* AgZn3 (space group P-6m2), (11-20) surface, 8.6 Å film: GGA-PBE mean nearest-neighbour (NN) spacing 2.642 angstrom, vertical distance between the film's topmost and bottommost nuclei 7.272 angstrom, minimum atomic pair distance r_min 2.543 angstrom
* TiGe2O6 (001) surface (space group C2, No. 5), 17.3 Å thick: DFT-LDA calculated minimum direct band gap 3.863 eV
* HPbOBr (space group Pnma), neutral Pb-on-Br antisite, 32-atom cell: r²SCAN net magnetic moment of the simulation cell (spin only) 2.999 Bohr magnetons, largest on-site spin moment 0.725 Bohr magnetons
* gallium arsenide, (10-10)-oriented slab, thickness ~10 Å, Sb replacing the outermost As atoms: HSE06@PBE calculated minimum direct band gap 0.951 eV
* PtSTe (11-20) surface (space group P3m1, No. 156), 9.6 Å thick: GGA-PBE (remark: doubtful) density of electronic states g(E) within roughly 0.2 eV on either side of the Fermi level 0.326 states/eV per atom
* Ta2CN (100) surface (space group Imm2, No. 44), 6.0 Å thick: GGA-PBEsol density of electronic states g(E) within roughly 0.2 eV on either side of the Fermi level 0.639 states/eV per atom
* Zn4Cd6S6Te3Se (space group P1, No. 1): HSEsol (remark: doubtful: it includes the strain energy of another functional's geometry) formation energy referenced to the Cm phases of Cd3Zn2S3Se2 and Cd3Zn2S3Te2 0.508 meV/atom
* RuTiO4 (space group P-421m, No. 113): GGA-PBE density of electronic states g(E) within roughly 0.4 eV on either side of the Fermi level 0.524 states/eV per atom